Computed values

At the HSE06, intrinsic part, bands filled at 300 K level, MgZn2Sb2 (P-3m1) shows a spin Hall conductivity in HSE06 of 106 ħ/e S/cm and a spin Hall conductivity in HSE06 with the spin along its own flow of 48 ħ/e S/cm.
According to HSE06, intrinsic part, bands filled at 300 K, Sc3SbTe3 (P21/m) has a spin Hall conductivity in HSE06 of 48 ħ/e S/cm and a spin Hall conductivity in HSE06 with the spin along its own flow of 31 ħ/e S/cm.